Crystal & Case & Functional & Remark & E$_{a}$ from the adsorbed reactant [eV] & Apparent activation energy relative to the gas-phase reactant [eV] \\
\hline
the reaction Zn(C2H5)2* → Zn(C2H5)* + C2H5* on Rh(111) precovered with 15.9 Zn per nm² & 1.01 nm² cell & optB88-vdW//rev-vdW-DF2 & the same calculation in rev-vdW-DF2 missed its lab check on clean surfaces' barriers & 0.22 & -0.35 \\